Within r2SCAN-L, Mg2Y3Zn (P-3m1) is found to have a ΔE_f of -0.18 eV/atom.

Within DFT-r2SCAN, AuGaSTe (I212121) is found to have a ΔE_f of -0.32 eV/atom.